Simulation summary

When CoNi5Cu4 (space group P4/mmm, tetragonal) (-2.4% uniaxial strain along [100], other dimensions held) is calculated with r²SCAN (remark: doubtful: the average over energy may be far from the value at the Fermi level itself, and can even change the other way), the DOS within ~0.2 eV of EF is 0.873 states/eV per atom.

When Mo2O3 (space group R-3c, rhombohedral) (-1% uniaxial strain along [11-20]) is calculated with GGA-PBEsol, the DOS within ~0.2 eV of EF is 0.152 states/eV per atom, the E_strained − E_unstrained is 1.102 meV per atom and the stress along the uniaxial loading direction (positive for tension) is -3.258 GPa.